Computed values

Ru(0001), with a full layer of H in fcc hollows, surface Ru atom (bonded to 3 H and 9 Ru, and to Si of the adsorbate; 0.3 Å above the adsorbate-free surface's top heavy atom; one of 2 alike) beside reacted SiH2(NHtBu)2 (turned into C8H23N2Si (with H from the slab, on Ru)), coverage 0.63 per nm²
functional: PBEsol ΔSCF on r²SCAN+rVV10 geometries
remark: its lab check passed, but had no case like this; other products may be lower
Ru 3d5/2 core-level binding energy relative to E<sub>F</sub> (calibrated against one experimental peak): 279.95 eV
Ru 3d5/2 CLS relative to the substrate component: -0.04 eV